Calculated properties

Formula  Space group  System  Method  Remark  Magnetic moment [μB per atom]
CdCrSe2  R3m, #160  -  r²SCAN  -  1.0
Bi2AlFeO6  R3, #146  +1.5% uniaxial deformation along [0001]  PBEsol  not the ground state  0.5